Simulation summary

Si$_2$TaTi [R$\bar{3}$m, no. 166], $\mathrm{Zr_{Ta}}$, 14.3% Zr
functional: DFT (r2SCAN)
electronic DOS in a window of about ±0.4 eV centered on the Fermi energy: 0.496 states/eV per atom

Co$_2$Si$_2$Th [I4/mmm, no. 139]
functional: DFT (LDA)
electronic DOS in a window of about ±0.4 eV centered on the Fermi energy: 0.828 states/eV per atom
largest local magnetic moment (spin contribution): 0.414 Bohr magnetons

IrPSr [P2$_1$3, no. 198]
functional: DFT (PBEsol)
electronic DOS in a window of about ±0.4 eV centered on the Fermi energy: 0.247 states/eV per atom

Mo$_5$N$_8$W$_3$ [P$\bar{6}$m2, no. 187], $\mathrm{P_{N}}$ (site 4 of 4), 12.5% P
functional: LAK
electronic DOS in a window of about ±0.4 eV centered on the Fermi energy: 0.393 states/eV per atom

In$_4$Te$_3$ [R$\bar{3}$m, no. 166], $\mathrm{Pb_{In}}$ (next to 6 Te), 1 in 16
functional: DFT (PBEsol)
electronic DOS in a window of about ±0.4 eV centered on the Fermi energy: 0.409 states/eV per atom

Al$_3$As$_6$GaIn$_2$ [C2/m, no. 12], $\mathrm{V_{Al}}^{×}$ (site 2 of 2), 36-atom cell
functional: PBE+D4
electronic DOS in a window of about ±0.4 eV centered on the Fermi energy: 0.271 states/eV per atom

NiPtSi [P3m1, no. 156]
functional: DFT (PBE)
electronic DOS in a window of about ±0.4 eV centered on the Fermi energy: 0.362 states/eV per atom

Al$_{10}$MoW [P312, no. 149], $\mathrm{Hg_{Al}}$ (site 4 of 5), 1 in 30
functional: optB88-vdW
electronic DOS in a window of about ±0.4 eV centered on the Fermi energy: 0.203 states/eV per atom

CNTa$_4$ [P$\bar{3}$m1, no. 164], $\mathrm{S_{C}}$, 1 in 4
functional: DFT (PBEsol)
electronic DOS in a window of about ±0.4 eV centered on the Fermi energy: 0.409 states/eV per atom

Ta2NbC3 [I4/mmm], N substituting for C (next to 4 Nb and 2 Ta), 1 in 15
functional: DFT (PBEsol)
electronic DOS in a window of about ±0.4 eV centered on the Fermi energy: 0.327 states/eV per atom

Al$_{11}$Ga [Amm2, no. 38], $\mathrm{V_{Al}}^{×}$ (site 7 of 8), 36-atom cell
functional: DFT (PBEsol)
electronic DOS in a window of about ±0.4 eV centered on the Fermi energy: 0.377 states/eV per atom

CHf [Immm, no. 71]
functional: DFT (PBEsol)
electronic DOS in a window of about ±0.4 eV centered on the Fermi energy: 0.148 states/eV per atom
Drude plasma energy ħω_p averaged over directions: 3.564 eV
orientationally averaged ρλ figure of merit: 26.94 10⁻¹⁶ Ω m²

L11 PdPt
functional: DFT (PBE)
remark: doubtful
electronic DOS in a window of about ±0.4 eV centered on the Fermi energy: 1.607 states/eV per atom

S$_2$SnTa [P6$_3$/mmc, no. 194], $\mathrm{V_{Ta}}^{×}$, 32-atom cell
functional: DFT (r2SCAN)
electronic DOS in a window of about ±0.4 eV centered on the Fermi energy: 0.312 states/eV per atom

B$_4$CrFe$_8$MnSi$_2$ [I4/m, no. 87]
functional: DFT (PBE)
electronic DOS in a window of about ±0.4 eV centered on the Fermi energy: 0.895 states/eV per atom
spin polarization near the Fermi level: -16.19 %
largest local magnetic moment (spin contribution): 1.954 Bohr magnetons

S$_3$SeTaW [P3m1, no. 156]
functional: r2SCAN+D3(BJ)
electronic DOS in a window of about ±0.4 eV centered on the Fermi energy: 0.322 states/eV per atom